crystal & space group & method & result \\
\hline
RhPdCu$_{2}$Sn$_{8}$Sb$_{4}$ & I4/mmm, no. 139 & r²SCAN & volume 24 Å³ per atom \\
MgZnS2 & I-42d & r2SCAN+rVV10 & bulk modulus B$_{0}$ 70 GPa \\
Fe$_{2}$Co$_{3}$Si(0001) surface & P$\bar{3}$m1, no. 164 & r²SCAN & surface energy σ 2.6 J m⁻² \\
Ba$_{2}$AsF(102) surface & P2$_{1}$/c, no. 14 & DD-RSH-CAM, as a correction to r2SCAN+rVV10 & DD-RSH-CAM ionization potential 2.96 eV; E$_{vac}$ − E$_{CBM}$ (DD-RSH-CAM) 0.67 eV \\
Na2C13(BH4) & P3 & optB86b-vdW & formation energy per atom -0.1 eV per atom \\
Zn13Ga2O16 & R-3m & r²SCAN & formation energy per atom -1.6 eV per atom \\
Sr$_{3}$GeSi$_{2}$O$_{9}$ & C2/c, no. 15 & r2SCAN+rVV10 & formation energy per atom -3.1 eV per atom \\
BiTe (bismuth monotelluride) & R$\bar{3}$m, no. 166 & r²SCAN & magnetic moment 0.0 μB per atom \\
Mo$_{3}$PtN & Pm$\bar{3}$m, no. 221 & r²SCAN & volume 14 Å³ per atom \\
AcTaO$_{4}$ & P2$_{1}$/c, no. 14 & r²SCAN & mass per unit volume 8.18 g cm⁻³; ΔE vs. competing phases 99 meV/atom; crystal binding energy relative to isolated atoms 7.24 eV per atom \\
Hf$_{11}$N$_{15}$ & C2/m, no. 12 & r²SCAN & bulk modulus B$_{0}$ 180 GPa \\
Mg$_{2}$Zr$_{3}$N$_{5}$(013) surface & Immm, no. 71 & GGA-PBEsol & surface energy σ 1.7 J m⁻² \\